First-principles data

1. BaSrPd [Pnma]: DFT (r2SCAN) net magnetic moment μ 0.00 μ_B/atom
2. Sr3SbBO3 [P6_3/mmc, No. 194]: DFT (r2SCAN) net magnetic moment μ 0.00 μ_B/atom
3. RePtN2 [P-6m2, No. 187]: DFT (r2SCAN) net magnetic moment μ 0.00 μ_B/atom
4. tephroite (Mn2SiO4): hybrid DFT (HSE06) net magnetic moment μ 0.00 μ_B/atom
5. Al2Ir5NiSc6CsTe2 [P-4m2, No. 115]: DFT (r2SCAN) net magnetic moment μ 0.00 μ_B/atom
6. Cu4CdZnGe2O8 [P1]: DFT (r2SCAN) net magnetic moment μ 0.00 μ_B/atom
7. Pd7CuO12 [P2/m, No. 10]: DFT (r2SCAN) net magnetic moment μ 0.03 μ_B/atom
8. PaCrO5 [P2_1/c, No. 14]: DFT (r2SCAN) net magnetic moment μ 0.00 μ_B/atom
9. Nb3CsO6 [P-62m, No. 189]: DFT (r2SCAN) net magnetic moment μ 0.00 μ_B/atom
10. Pb4Ca2SrS7 [P1, No. 1]: r2SCAN+rVV10 net magnetic moment μ 0.00 μ_B/atom
11. Th6Pr4H6Se15 [P6_3/m, No. 176]: DFT (r2SCAN) (remark: 4f moments left out) net magnetic moment μ 0.00 μ_B/atom
12. Mo3PbS6 [P-6m2, No. 187]: r2SCAN+rVV10 net magnetic moment μ 0.00 μ_B/atom